Relaxed structures from a DFT study of an O vacancy in amorphous Ga-Zn oxide (Ga:Zn = 1:5)

They can include metastable forms and reference structures, such as a clean host or a free molecule. Learned potentials proposed many of the starting structures, and made any amorphous part.

A periodic cell (Ga12O77Zn60, charge +2), relaxed in r2SCAN:
149
Lattice="12.244 0 0 0 12.244 0 0 0 12.244" pbc="T T T"
Zn 0.005 8.951 0.048
Ga 0.872 3.421 0.1
O 2.961 9.822 0.091
O 7.78 10.252 0.097
O 5.085 11.841 0.131
Zn 10.736 1.958 0.16
Zn 5.015 9.951 0.163
Zn 7.661 2.305 0.253
Zn 3.061 5.152 0.555
O 0.842 5.142 0.748
Ga 8.896 8.878 0.673
O 10.566 9.567 0.766
Ga 3.025 8.083 1.024
Zn 5.987 4.322 1.149
Zn 11.286 6.147 1.144
O 0.202 2.249 1.323
O 9.27 2.336 1.298
O 9.563 5.443 1.383
O 0.424 11.579 1.472
O 1.209 8.681 1.605
Zn 5.184 0.661 1.73
O 3.103 1.293 1.695
O 4.77 8.716 1.723
O 6.335 2.315 1.827
O 4.222 4.285 1.77
Zn 2.053 10.471 1.767
Ga 1.253 0.935 1.995
Zn 7.621 10.894 1.96
O 2.948 6.592 2.126
Zn 10.907 10.75 2.268
O 6.359 5.979 2.351
O 8.052 8.845 2.363
O 9.291 11.771 2.414
Zn 8.28 5.563 2.739
Zn 1.378 5.679 2.743
Zn 6.363 7.897 2.657
Ga 9.267 1.294 2.807
O 5.977 11.414 2.792
Zn 3.534 2.866 2.869
O 11.956 6.613 2.944
Zn 4.507 5.811 3.06
Zn 0.246 8.464 3.313
Zn 4.76 9.941 3.341
O 2.947 10.626 3.503
Ga 6.71 2.778 3.631
O 1.188 0.972 3.817
O 10.647 2.027 3.791
O 1.927 4.017 3.762
O 10.861 9.519 3.812
Zn 9.092 8.555 3.968
O 7.805 1.314 4.102
O 7.849 4.157 4.147
O 4.984 2.96 4.196
Zn 0.182 3.192 4.232
O 8.823 6.649 4.299
Zn 10.731 6.305 4.376
O 5.874 8.716 4.508
Zn 6.334 12.149 4.517
Zn 2.693 0.098 4.585
Zn 11.793 0.788 4.788
Zn 9.558 3.4 4.779
O 3.733 6.097 4.783
O 11.143 4.504 4.899
O 4.501 0.444 4.985
O 1.092 8.558 5.035
Zn 2.468 9.806 5.237
Ga 2.735 4.714 5.33
Zn 7.598 5.665 5.558
Zn 10.437 10.203 5.635
Zn 4.733 7.503 5.678
Ga 4.776 2.022 5.902
O 8.88 9.066 5.902
O 10.616 12.078 5.894
Zn 6.964 9.501 6.01
Zn 8.791 0.513 6.077
O 0.286 2.245 6.064
O 7.169 11.49 6.107
O 11.24 7.018 6.267
O 3.509 3.345 6.382
O 3.822 9.101 6.436
O 1.896 11.528 6.354
O 9.248 2.504 6.465
O 5.886 6.084 6.498
Zn 11.783 5.138 6.639
Ga 0.209 8.367 6.604
O 6.25 2.89 6.68
O 1.501 4.995 6.709
Zn 1.707 2.866 7.149
Zn 9.56 7.622 7.079
Zn 0.093 11.796 7.17
Zn 11.026 2.354 7.32
Zn 5.12 4.492 7.294
O 8.421 6.098 7.333
O 11.641 9.923 7.272
Zn 3.39 11.645 7.546
O 4.662 0.82 7.588
Ga 7.788 2.567 7.645
Zn 6.485 12.165 7.824
O 1.271 8.001 8.04
Ga 2.992 8.668 8.012
O 6.746 8.907 8.028
O 8.241 0.822 8.127
O 10.992 4.159 8.082
Zn 6.722 6.868 8.106
Zn 1.962 6.145 8.203
O 11.628 0.834 8.506
O 3.699 7.05 8.54
Zn 9.198 4.904 8.63
Zn 8.333 9.597 8.826
O 2.178 2.345 8.905
O 9.88 8.25 8.929
Zn 4.207 2.046 8.987
O 7.758 3.695 9.028
O 3.35 10.233 8.997
O 4.557 4.046 9.114
Zn 9.831 0.425 9.274
Zn 5.354 9.72 9.283
Zn 11.195 9.753 9.257
O 6.181 11.387 9.522
O 9.496 10.793 9.635
O 1.235 5.251 9.776
Zn 0.709 1.453 9.85
Zn 2.741 3.992 9.9
Zn 11.655 4.428 9.874
O 6.237 6.302 9.915
Zn 6.269 4.296 10.103
Zn 4.395 7.005 10.318
O 9.95 5.279 10.405
Zn 10.195 7.208 10.48
O 4.808 1.697 10.749
O 0.307 10.052 10.66
Zn 2.271 10.608 10.671
Ga 5.998 0.3 10.931
O 5.358 8.699 10.929
O 11.969 2.873 10.991
Zn 6.948 7.704 11.048
O 1.734 0.287 11.106
O 10.557 0.376 11.316
O 7.685 0.854 11.309
Zn 1.154 6.435 11.295
Zn 8.897 11.552 11.478
O 3.038 6.844 11.717
O 11.706 7.178 11.713
Zn 12.192 11.71 11.716
O 2.624 3.396 11.77
O 8.619 7.459 11.771
Zn 3.249 1.399 11.86
O 7.116 4.156 11.892
Zn 8.772 5.184 11.938

A periodic cell (Ga12O77Zn60, charge +2), relaxed in HSE06:
149
Lattice="12.244 0 0 0 12.244 0 0 0 12.244" pbc="T T T"
Ga 0.871 3.415 0.095
Zn 0 8.943 0.059
O 2.955 9.814 0.095
O 7.788 10.26 0.108
O 5.086 11.84 0.134
Zn 10.74 1.952 0.16
Zn 5 9.949 0.166
Zn 7.65 2.304 0.255
Zn 3.048 5.153 0.556
O 0.843 5.13 0.746
Ga 8.893 8.885 0.675
O 10.563 9.562 0.769
Ga 3.023 8.082 1.026
Zn 11.284 6.139 1.149
Zn 5.994 4.327 1.156
O 0.207 2.24 1.308
O 9.264 2.319 1.288
O 9.561 5.434 1.381
O 0.434 11.583 1.479
O 1.214 8.682 1.613
Zn 5.188 0.654 1.734
O 3.098 1.294 1.695
O 4.763 8.716 1.729
O 6.329 2.327 1.832
O 4.22 4.292 1.757
Zn 2.052 10.467 1.774
Ga 1.253 0.94 2.001
Zn 7.631 10.892 1.97
O 2.943 6.593 2.121
Zn 10.899 10.747 2.264
O 6.361 5.985 2.351
O 8.055 8.843 2.362
O 9.295 11.776 2.432
Zn 8.284 5.573 2.743
Zn 1.378 5.682 2.738
Zn 6.363 7.905 2.659
Ga 9.26 1.297 2.804
O 5.986 11.415 2.799
Zn 3.544 2.875 2.859
O 11.954 6.607 2.947
Zn 4.501 5.808 3.048
Zn 0.246 8.454 3.319
Zn 4.766 9.947 3.34
O 2.949 10.619 3.512
Ga 6.711 2.793 3.631
O 1.19 0.976 3.816
O 10.642 2.031 3.779
O 1.925 4.03 3.768
O 10.864 9.514 3.807
Zn 9.094 8.557 3.969
O 7.801 1.333 4.087
O 7.852 4.163 4.15
O 4.989 2.977 4.193
Zn 0.187 3.203 4.248
O 8.835 6.654 4.299
Zn 10.739 6.296 4.388
O 5.878 8.719 4.514
Zn 6.34 12.174 4.517
Zn 2.689 0.086 4.587
Zn 11.785 0.808 4.779
Zn 9.555 3.387 4.779
O 3.741 6.095 4.778
O 11.137 4.499 4.911
O 4.502 0.472 4.959
O 1.084 8.558 5.043
Zn 2.463 9.798 5.241
Ga 2.74 4.722 5.326
Zn 7.602 5.678 5.56
Zn 10.454 10.194 5.626
Zn 4.736 7.5 5.675
Ga 4.772 2.03 5.891
O 8.888 9.072 5.906
O 10.631 12.069 5.886
Zn 6.973 9.51 6.014
Zn 8.806 0.493 6.105
O 0.291 2.25 6.064
O 7.171 11.497 6.105
O 11.249 7.015 6.276
O 3.512 3.353 6.369
O 3.814 9.092 6.437
O 1.898 11.527 6.354
O 9.247 2.49 6.464
O 5.888 6.082 6.505
Zn 11.792 5.133 6.64
Ga 0.212 8.362 6.61
O 6.248 2.873 6.68
O 1.512 5.003 6.706
Zn 1.717 2.88 7.142
Zn 9.57 7.622 7.082
Zn 0.088 11.79 7.163
Zn 11.029 2.355 7.314
Zn 5.128 4.48 7.29
O 8.424 6.108 7.335
O 11.645 9.915 7.272
O 4.649 0.818 7.57
Ga 7.789 2.563 7.636
Zn 3.384 11.636 7.555
Zn 6.478 12.182 7.819
O 1.275 8.004 8.038
Ga 2.992 8.668 8.012
O 6.755 8.909 8.033
O 8.24 0.826 8.129
O 10.994 4.156 8.08
Zn 6.722 6.872 8.106
Zn 1.96 6.153 8.209
O 11.628 0.834 8.499
Zn 9.2 4.9 8.624
O 3.691 7.059 8.551
Zn 8.356 9.586 8.815
O 2.175 2.344 8.895
O 9.89 8.247 8.939
Zn 4.205 2.043 8.975
O 7.753 3.701 9.003
O 3.346 10.226 8.996
O 4.556 4.04 9.111
Zn 9.841 0.421 9.276
Zn 5.365 9.723 9.29
Zn 11.197 9.752 9.26
O 6.159 11.401 9.512
O 9.498 10.796 9.633
Zn 0.707 1.458 9.845
O 1.236 5.247 9.774
Zn 2.737 3.976 9.902
Zn 11.651 4.427 9.87
O 6.23 6.303 9.915
Zn 6.274 4.299 10.095
Zn 4.39 7.022 10.321
O 9.946 5.28 10.4
Zn 10.185 7.204 10.499
O 4.789 1.676 10.738
O 0.303 10.045 10.671
Zn 2.261 10.601 10.673
Ga 5.986 0.296 10.93
O 5.364 8.702 10.932
O 11.97 2.879 10.989
O 1.723 0.283 11.095
Zn 6.939 7.683 11.058
O 10.56 0.375 11.316
O 7.667 0.853 11.311
Zn 1.153 6.423 11.294
Zn 8.887 11.56 11.469
O 3.034 6.845 11.722
O 11.711 7.173 11.719
Zn 12.192 11.706 11.722
O 2.617 3.393 11.769
O 8.614 7.471 11.779
Zn 3.239 1.392 11.859
O 7.112 4.156 11.889
Zn 8.776 5.169 11.939

A periodic cell (Ga12O78Zn60), relaxed in r2SCAN:
150
Lattice="12.244 0 0 0 12.244 0 0 0 12.244" pbc="T T T"
Ga 0.839 3.426 0.125
Zn 0.004 8.951 0.086
O 7.802 10.276 0.104
O 5.166 11.793 0.133
Zn 10.694 1.975 0.163
Zn 4.992 9.921 0.155
O 2.943 9.988 0.181
Zn 7.571 2.317 0.284
Zn 3.11 5.243 0.491
O 0.848 5.158 0.734
Ga 8.906 8.902 0.688
Zn 5.753 4.638 0.754
O 10.572 9.591 0.801
Ga 2.949 8.17 1.034
Zn 11.304 6.151 1.155
O 9.223 2.285 1.304
O 0.138 2.284 1.375
O 9.609 5.386 1.384
O 0.376 11.622 1.497
Zn 5.17 0.595 1.725
O 3.067 1.206 1.728
O 1.18 8.77 1.669
O 6.274 2.2 1.799
O 4.208 4.296 1.834
O 4.725 8.76 1.752
Zn 2.034 10.564 1.834
Ga 1.202 0.975 2.032
Zn 7.612 10.903 1.963
O 2.959 6.619 2.077
O 6.336 6.053 2.252
Zn 10.915 10.767 2.301
O 8.043 8.871 2.371
O 9.279 11.747 2.494
Zn 8.222 5.571 2.634
Zn 6.333 7.941 2.633
Zn 1.418 5.658 2.697
Ga 9.248 1.282 2.827
Zn 3.591 2.813 2.8
O 5.979 11.384 2.824
Zn 4.508 5.805 3.043
O 11.992 6.611 2.954
Zn 0.264 8.457 3.366
Zn 4.73 9.958 3.369
Ga 6.676 2.792 3.523
O 2.922 10.63 3.574
O 10.629 2.015 3.821
O 1.881 4.017 3.755
O 10.875 9.518 3.837
O 1.164 0.951 3.856
Zn 9.101 8.564 3.958
O 7.789 1.353 4.098
O 7.834 4.159 4.058
O 4.981 2.932 4.184
Zn 0.156 3.209 4.25
O 8.834 6.651 4.207
Zn 10.727 6.286 4.347
O 5.86 8.728 4.518
Zn 6.361 12.189 4.511
Zn 2.686 0.114 4.62
Zn 11.781 0.81 4.847
Zn 9.505 3.388 4.777
O 3.723 6.082 4.771
O 11.096 4.497 4.92
O 4.508 0.415 4.981
O 1.113 8.566 5.08
Ga 2.729 4.681 5.304
Zn 2.48 9.818 5.316
Zn 7.636 5.662 5.467
Zn 4.722 7.494 5.658
Zn 10.476 10.179 5.662
Ga 4.783 2.001 5.88
O 8.894 9.06 5.896
O 10.628 12.056 5.943
Zn 6.97 9.516 5.988
Zn 8.805 0.507 6.116
O 0.296 2.274 6.091
O 7.193 11.502 6.101
O 3.487 3.295 6.328
O 11.262 7.018 6.256
O 5.933 6.085 6.403
O 1.905 11.534 6.41
O 9.254 2.493 6.478
O 3.816 9.052 6.495
O 6.287 2.844 6.614
Zn 11.8 5.141 6.636
O 1.521 5.003 6.709
Ga 0.253 8.328 6.654
Zn 9.582 7.613 7.071
Zn 1.716 2.907 7.212
Zn 5.202 4.483 7.201
O 8.495 6.048 7.224
Zn 0.102 11.791 7.224
Zn 11.033 2.372 7.339
O 11.678 9.896 7.306
O 4.673 0.777 7.581
Zn 3.401 11.604 7.613
Ga 7.78 2.568 7.66
Zn 6.486 12.149 7.829
Zn 6.797 6.887 7.986
O 6.753 8.937 7.97
O 8.239 0.82 8.147
O 11.018 4.174 8.091
O 1.308 7.913 8.078
Ga 3.029 8.59 8.095
Zn 2.064 6.047 8.266
O 11.633 0.852 8.529
Zn 9.188 4.906 8.634
O 3.768 7.001 8.631
Zn 8.32 9.618 8.803
Zn 4.162 2.041 8.942
O 4.638 3.956 8.935
O 9.855 8.246 8.925
O 2.187 2.418 8.961
O 7.736 3.719 9.014
O 3.351 10.191 9.043
Zn 9.839 0.439 9.293
Zn 5.377 9.648 9.315
Zn 11.18 9.737 9.28
O 6.208 11.329 9.518
O 9.493 10.797 9.623
O 1.338 5.183 9.845
O 6.509 6.36 9.762
Zn 0.735 1.522 9.873
Zn 11.732 4.44 9.864
Zn 6.211 4.418 10.117
Zn 3.073 4.089 10.159
O 10.001 5.286 10.379
Zn 4.409 6.871 10.475
Zn 10.158 7.217 10.497
O 4.72 1.582 10.701
O 0.281 10.033 10.679
Zn 2.252 10.58 10.704
Ga 5.994 0.28 10.906
O 11.912 2.882 11.022
Zn 6.986 7.669 11.026
O 5.371 8.644 10.963
O 1.677 0.255 11.087
O 10.534 0.378 11.323
O 7.667 0.888 11.276
Zn 1.105 6.478 11.253
O 4.557 5.152 11.39
Zn 8.866 11.587 11.469
O 2.779 7.246 11.667
O 11.657 7.202 11.736
Zn 12.169 11.71 11.72
O 8.641 7.471 11.82
Zn 3.196 1.336 11.864
O 2.555 3.226 11.854
O 7.209 4.142 11.884
Zn 8.853 5.108 11.922
